B3LYP-D4/C-PCM with 12 explicit outer waters gives the [In(NH₃)₃(OH)(H₂O)₂]2+ cation in aqueous media (singlet octahedral complex) a mean bond length from In to ammonia of 2.250 Å, a mean bond length from In to hydroxide of 2.126 Å, a mean bond length from In to water of 2.329 Å, a number of hydrogen bonds donated to the outer waters of 13 and a number of hydrogen bonds accepted from the outer waters of 4.